According to r2SCAN, VCuZn2Ga2 intermetallic (No. 123) has a net spin moment of 0.07 Bohr magnetons per atom.
At the r2SCAN+U level, Ca2CoWO6 (calcium cobalt tungsten oxide) (No. 14) shows a net spin moment of 0.00 Bohr magnetons per atom.
At the r2SCAN level, ThPSe (No. 129) shows a net spin moment of 0.00 Bohr magnetons per atom.
At the r2SCANh level, LiNbO3-type magnesium metastannate shows a net spin moment of 0.00 Bohr magnetons per atom.
According to r2SCAN, MnAu4 intermetallic (No. 87) has a net spin moment of 0.87 Bohr magnetons per atom. Experiment gives it a saturation moment per atom of 0.83 μB (macroscopic magnetization).
According to PBE, Cr3ReB4 (chromium rhenium boride) (No. 44) has a net spin moment of 0.00 Bohr magnetons per atom.
At the r2SCAN level, CoGaS2Cl (No. 21) shows a net spin moment of 0.00 Bohr magnetons per atom.
According to r2SCAN+rVV10, Ca5Pb2S2I10 (No. 156) has a net spin moment of 0.00 Bohr magnetons per atom.
At the r2SCAN+U level, TiICl2 (C2/m) (remark: the magnetic order is undecided) shows a net spin moment of 0.25 Bohr magnetons per atom.
At the PBEsol level, CsTl4BrF4 (No. 10) shows a net spin moment of 0.00 Bohr magnetons per atom.
At the r2SCAN level, KCaBO3 (No. 15) shows a net spin moment of 0.00 Bohr magnetons per atom.
At the r2SCAN level, RbTl2AlF6 (rubidium thallium aluminum fluoride) (No. 71) shows a net spin moment of 0.00 Bohr magnetons per atom.
According to r2SCAN+U+rVV10, RbMnO2 (rubidium manganese oxide) (No. 63) has a net spin moment of 0.00 Bohr magnetons per atom.
According to r2SCAN, Mn3CoNi2Sb3 (manganese cobalt nickel antimonide) (No. 156) has a net spin moment of 1.25 Bohr magnetons per atom.
According to r2SCAN, La2Pt3 (P4/mbm) has a net spin moment of 0.00 Bohr magnetons per atom.
At the r2SCAN+rVV10 level, KY2CuS4 (potassium yttrium copper sulfide) (No. 63) shows a net spin moment of 0.00 Bohr magnetons per atom.
At the PBE level, AgPbF6 (silver lead fluoride) (No. 2) shows a net spin moment of 0.00 Bohr magnetons per atom.
According to r2SCAN, ThPa2Hf2P5 (P63/mmc) has a net spin moment of 0.00 Bohr magnetons per atom.
According to r2SCAN, CaMn2C2 (calcium manganese carbide) (No. 139) has a net spin moment of 0.00 Bohr magnetons per atom.
According to r2SCAN, LaAu2Cd intermetallic (No. 225) has a net spin moment of 0.00 Bohr magnetons per atom.
According to PBE, TaPtZn intermetallic (No. 194) has a net spin moment of 0.00 Bohr magnetons per atom.
According to r2SCAN, BaZnPF (No. 129) has a net spin moment of 0.00 Bohr magnetons per atom.
At the HSE06 level, K4BeP2 (potassium beryllium phosphide) (No. 166) shows a net spin moment of 0.00 Bohr magnetons per atom.
At the r2SCAN+rVV10 level, HgAs2 (mercury arsenide) (No. 98) shows a net spin moment of 0.00 Bohr magnetons per atom.
According to r2SCAN, Os2Al3 (I4/mmm) has a net spin moment of 0.00 Bohr magnetons per atom.
According to r2SCAN+U+rVV10, NiInCl3 (nickel indium chloride) (No. 221) has a net spin moment of 0.00 Bohr magnetons per atom.
At the r2SCAN level, KCuCo2Se3 (potassium copper cobalt selenide) (No. 69) shows a net spin moment of 0.00 Bohr magnetons per atom.
According to r2SCAN+rVV10, PbLa2Se4 (lead lanthanum selenide) (No. 122) has a net spin moment of 0.00 Bohr magnetons per atom.
At the r2SCAN level, RbMnSb2 (rubidium manganese antimonide) (No. 129) shows a net spin moment of 0.00 Bohr magnetons per atom.
According to r2SCAN, Cs2K2OsO4 (cesium potassium osmium oxide) (No. 12) has a net spin moment of 0.00 Bohr magnetons per atom.
At the r2SCAN level, rubidium metaphosphate (RbPO3) (No. 62) shows a net spin moment of 0.00 Bohr magnetons per atom.
According to r2SCANh, KAs3O4Cl2 (No. 1) has a net spin moment of 0.00 Bohr magnetons per atom.